zinc-blende AsGa (F-43m, no. 216), Hf incorporated on the Ga sublattice, charge +1, no free-carrier scattering, 1e20 defects/cm³ by r2SCAN + T-matrix and Boltzmann transport (remark: this method missed its lab check on dopants that give free carriers; the defect's scattering is probably a little low) → ⟨τph-def⁻¹⟩ at 0.5 THz (IFC perturbation only) 0.060 ns⁻¹, ⟨τph-def⁻¹⟩ at 1 THz (IFC perturbation only) 1.3 ns⁻¹, ⟨τph-def⁻¹⟩ at 1.5 THz (IFC perturbation only) 11 ns⁻¹, ⟨τph-def⁻¹⟩ at 2 THz (IFC perturbation only) 58 ns⁻¹, ⟨τph-def⁻¹⟩ at 3 THz (IFC perturbation only) 33 ns⁻¹, ⟨τph-def⁻¹⟩ at 4 THz (IFC perturbation only) 4.7 ns⁻¹